Simulation summary

## ZrNb2N2 (space group P63/mmc), (10-11) surface
GGA-PBEsol results
workfunction: 3.64 eV

## Nb₅Se₄ (space group #87)
r²SCAN results
average volume per atom: 18.9 Å3/atom

## MnAlSi (001) surface (space group #62), no spin
r²SCAN results
E_surf: 2.12 J m-2

## MnHBO₄ (space group #4)
a learned potential, on a structure that the potential relaxed and DFT didn't results
V_MLIP (MLIP-relaxed geometry, not DFT-relaxed): 7.64 Å3/atom
MLIP formation energy (MLIP-relaxed structure, no DFT relaxation): -1.868 eV/atom
machine-learned force field energy above the hull of competing phases (MLFF-optimised geometry, not optimised by DFT): 130 meV per atom

## ScMoO₂ (space group #2)
r²SCAN results
density: 5.81 g/cm^3
decomposition energy ΔE_d (compound minus competing phases): 126 meV per atom
total DOS at the Fermi energy: 0.10 per eV per atom

## NiFeHfO₅ (space group #2)
r²SCAN+U results
largest site-resolved magnetic moment: 3.86 μ_B
magnetization: 0.49 T
min(E_non-FM) − E_FM: -48 meV per magnetic atom

## CuCrTiO₄ (space group #12)
r²SCAN+U results
ΔH_f: -2.36 eV/atom

## MoAl₂ (space group #180), no spin
r²SCAN results
average volume per atom: 15.2 Å3/atom